GaSb (F-43m), C on Ga's site at the intrinsic stacking fault on (111), charge +1 by r²SCAN (remark: not checked against measurements) → segregation energy (on the site nearest the fault plane, negative if bound, from the side of the polar fault on which the guest's energy is lower) 0.009 eV, segregation energy (on the lowest site near the fault, negative if bound, from the side of the polar fault on which the guest's energy is lower) -0.006 eV
gallium monophosphide (F4̄3m, cubic), Be_Ga at the (111) intrinsic stacking fault, charge -1 by PBEsol on rescaled r²SCAN geometries (VASP) (remark: not checked against measurements; uncertain by about 0.005 eV from the potential step across the fault) → segregation energy (on the site nearest the fault plane, negative if bound, from the side of the polar fault on which the guest's energy is lower) 0.041 eV, segregation energy (on the lowest site near the fault, negative if bound, from the side of the polar fault on which the guest's energy is lower) 0.005 eV
carborundum (P6₃mc, hexagonal), selenium occupying the silicon site at a single Shockley fault with (3,1) stacking on the (0001) plane, 4H polytype, Zhdanov numbers counted towards the Si face, charge 0 by PBEsol on rescaled r²SCAN geometries (VASP) (remark: not checked against measurements; a lower structure may be missing) → segregation energy (on the site nearest the fault plane, negative if bound, from the bulk's cubic site) 0.213 eV, segregation energy (on the lowest site near the fault, negative if bound, from the bulk's cubic site) -0.068 eV
elemental silicon (Fd3̄m, cubic), O_Si at the (111) intrinsic stacking fault, charge 0 by r²SCAN (VASP) (remark: not checked against measurements) → segregation energy (on the site nearest the fault plane, negative if bound) -0.047 eV, change in the fault energy per 1% of sites (estimated for a dilute random solution) -2.5 mJ/m²
Os (P63/mmc), Pd on Os's site at the I2 stacking fault on (0001) by r²SCAN (remark: not checked against measurements; the reference site may not be converged) → segregation energy (on the site nearest the fault plane, negative if bound) -0.525 eV
GaAs (F-43m), interstitial Li at the antiphase boundary on (110), after sliding sideways from the ideal structure, charge +1 by r²SCAN (VASP) (remark: not checked against measurements) → segregation energy (on the lowest site in the fault, negative if bound) 0.040 eV, segregation energy (on the lowest site near the fault, negative if bound) -0.015 eV
cadmium(II) telluride (F4̄3m, cubic), N substituting for Te at the (111) coherent twin boundary, a rotation twin, charge -1 by PBEsol on r²SCAN geometries (remark: not checked against measurements) → segregation energy (on the site nearest the fault plane, negative if bound, from the side of the polar fault on which the guest's energy is lower) 0.017 eV, segregation energy (on the lowest site near the fault, negative if bound, from the side of the polar fault on which the guest's energy is lower) 0.008 eV
Cu (Fm-3m), Ti on Cu's site at the intrinsic stacking fault on (111) by r²SCAN (remark: not checked against measurements) → segregation energy (on the site nearest the fault plane, negative if bound) 0.003 eV, segregation energy (on the lowest site near the fault, negative if bound) -0.020 eV
GaN (P63mc), Be on Ga's site at the prismatic stacking fault on (11-20), with a shift of 1/2[1-101], charge -1 by HSE06 on r²SCAN geometries (remark: not checked against measurements) → segregation energy (on the site nearest the fault plane, negative if bound) -0.089 eV
aluminium (Fm3̄m, cubic), P_Al at the (111) intrinsic stacking fault by r²SCAN (VASP) (remark: not checked against measurements) → segregation energy (on the site nearest the fault plane, negative if bound) -0.106 eV
Sb_Si defect 3.1 Å beneath the Ni-terminated (100) surface of δ-Ni₂Si, axes b < a < c by r²SCAN+rVV10 on rescaled rev-vdW-DF2 geometries (remark: the same calculation in rev-vdW-DF2 missed its lab check on pure metals) → segregation energy (from the like site 3.5 Å deep, negative if this site is favored) -0.01 eV
elemental tantalum (Im3̄m, cubic), C interstitial at the (112) coherent twin boundary, after sliding sideways from the ideal structure by r²SCAN (remark: not checked against measurements; may be too low, as whole planes slid; may not be converged with the cell's size) → segregation energy (on the lowest site in the fault, negative if bound) -0.563 eV